Simulation summary

According to r2SCAN meta-GGA, the (001) surface plane of Ir2Y3 in #140 (terminated by a half-occupied layer of YIr over 4 Y) has a Δz of surface Y (positive away from the slab center) of -0.15 angstrom and a Δz of surface Ir (positive away from the slab center) of -0.38 angstrom.